First-principles data

a-Zr0.6Bi0.4O1.8
functional: r2SCAN+rVV10
remark: a learned potential made the glass
mass density (ρ): 6.853 g/cc
Young's modulus E: 87.7 GPa
avg. CN of cations: 5.98
average bond distance: 2.192 angstrom
E_form: -2.80 eV atom⁻¹

W–Mo–Ti–B metallic glass (40 at.% W, 10 at.% Mo, 10 at.% Ti and 40 at.% B)
functional: DFT-r2SCAN
remark: a learned potential made the glass
mass density (ρ): 12.61 g/cc
mean number of nearest neighbours: 11.2
average bond distance: 2.576 angstrom
E_form: -0.0962 eV atom⁻¹

amorphous hafnium aluminum oxynitride (Al/(Hf+Al) = 0.3, N/(N+O) = 0.5)
functional: r2SCAN+rVV10
remark: a learned potential made the glass
mass density (ρ): 8.463 g/cc
Young's modulus E: 172 GPa
avg. CN of cations: 5.45
average bond distance: 2.074 angstrom
E_form: -2.55 eV atom⁻¹

a-Si0.78Al0.22O1.89
functional: a learned potential
mass density (ρ): 2.263 g/cc
number density n: 67.82 atoms/nm³
cation coordination number (average): 4.013

amorphous Fe61Co27B12
functional: DFT-r2SCAN
remark: a learned potential made the glass
mass density (ρ): 7.772 g/cc
mean number of nearest neighbours: 12.3
average bond distance: 2.503 angstrom
E_form: 0.0483 eV atom⁻¹

a-Ti0.5Ta0.25Zr0.25O2.125
functional: r2SCAN+rVV10
remark: a learned potential made the glass
mass density (ρ): 5.424 g/cc
Young's modulus E: 115 GPa
avg. CN of cations: 5.94
average bond distance: 2.010 angstrom
E_form: -3.30 eV atom⁻¹

a-Al0.405Y0.36Si0.125La0.11Ox
functional: a learned potential
mass density (ρ): 4.216 g/cc
number density n: 75.03 atoms/nm³
cation coordination number (average): 5.412

a-Zn0.72W0.15Sn0.13O1.43
functional: r2SCAN+rVV10
remark: a learned potential made the glass
mass density (ρ): 6.305 g/cc
Young's modulus E: 94.2 GPa
avg. CN of cations: 4.81
average bond distance: 1.989 angstrom
E_form: -1.78 eV atom⁻¹

a-Zn0.6Sn0.31In0.09O1.35
functional: r2SCAN+rVV10
remark: a learned potential made the glass
mass density (ρ): 6.185 g/cc
Young's modulus E: 108 GPa
avg. CN of cations: 4.91
average bond distance: 2.039 angstrom
E_form: -1.66 eV atom⁻¹

Fe0.57Cu0.08B0.35 metallic glass
functional: DFT-r2SCAN
remark: a learned potential made the glass
mass density (ρ): 7.099 g/cc
mean number of nearest neighbours: 11.5
average bond distance: 2.367 angstrom
E_form: 0.0165 eV atom⁻¹

a-B0.58Na0.18Si0.18Zn0.06O1.38
functional: r2SCAN+rVV10
remark: a learned potential made the glass
mass density (ρ): 2.337 g/cc
avg. CN of cations: 3.83
average bond distance: 1.759 angstrom
E_form: -2.54 eV atom⁻¹

amorphous Fe48Ni26P16B10
functional: DFT-r2SCAN
remark: a learned potential made the glass
mass density (ρ): 7.300 g/cc
mean number of nearest neighbours: 11.8
average bond distance: 2.475 angstrom
E_form: -0.146 eV atom⁻¹

a-Ti0.64Bi0.36O1.82
functional: r2SCAN+rVV10
remark: a learned potential made the glass
mass density (ρ): 5.959 g/cc
Young's modulus E: 89.0 GPa
avg. CN of cations: 5.68
average bond distance: 2.094 angstrom
E_form: -2.69 eV atom⁻¹

a-Si0.58Mg0.27Zr0.15O1.73
functional: r2SCAN+rVV10
remark: a learned potential made the glass
mass density (ρ): 3.011 g/cc
Young's modulus E: 89.8 GPa
avg. CN of cations: 4.53
average bond distance: 1.838 angstrom
E_form: -3.08 eV atom⁻¹

amorphous silicon tantalum titanium oxynitride (Ta/(Si+Ta+Ti) = 0.45, Ti/(Si+Ta+Ti) = 0.1, N/(N+O) = 0.34)
functional: a learned potential
mass density (ρ): 5.170 g/cc
number density n: 70.59 atoms/nm³
cation coordination number (average): 4.631

a-Si0.61Ga0.39O1.805
functional: r2SCAN+rVV10
remark: a learned potential made the glass
mass density (ρ): 2.982 g/cc
Young's modulus E: 64.4 GPa
avg. CN of cations: 4.06
average bond distance: 1.716 angstrom
E_form: -2.58 eV atom⁻¹